Simulation summary

Q: What does RPBE-D3//r²SCAN+rVV10 give for HNMe2 adsorbed on fluorinated monoclinic ZrO2(-111), with 18.0 F per nm² (coverage 0.75 × 10¹⁴ cm⁻², molecular state) (remark: not checked against measurements; the surface is metastable, as it has a lower form; a bond of the surface opens)?
A: The adsorption energy (negative if bound) is -1.07 eV.

Q: What does transition-state theory on optB88-vdW//r²SCAN+rVV10 (no better than guessing on published processes) give for the initial uptake of HfCl4 with no inhibitor on bare Cu(111) versus hydroxylated monoclinic HfO2(-111), with 2.3 terminal OH and 2.3 bridging OH per nm² (precursor at 10 Pa) (remark: r2SCAN+rVV10 missed its lab check on sticking probabilities; first steps on ideal surfaces, not a film's selectivity; the limits are for a further step that takes 1 s or no time; this approach missed its lab check on selectivity; uptake on crystalline HfO2 may be too high)?
A: The lower limit of log10 of the uptake rate on Cu(111) over that on crystalline HfO2 (150 °C) is -8.1, the lower limit of log10 of the uptake rate on Cu(111) over that on crystalline HfO2 (250 °C) is -9.6, the lower limit of log10 of the uptake rate on Cu(111) over that on crystalline HfO2 (350 °C) is -10.6, the upper limit of log10 of the uptake rate on Cu(111) over that on crystalline HfO2 (150 °C) is 0.0, the upper limit of log10 of the uptake rate on Cu(111) over that on crystalline HfO2 (250 °C) is 0.0 and the upper limit of log10 of the uptake rate on Cu(111) over that on crystalline HfO2 (350 °C) is 0.0.